DFT results

SnZnTe2 in R3m, nanosheet, 2-layer slab
functional: PBE0@PBE
remark: doubtful
VBM depth below vacuum: 4.9 eV

SnSi5Ge6 in Pm
functional: HSE06@PBE
theoretical largest gap near E_F: 0.827 eV
theoretical energy of the lowest unoccupied state relative to the highest occupied state: 0.827 eV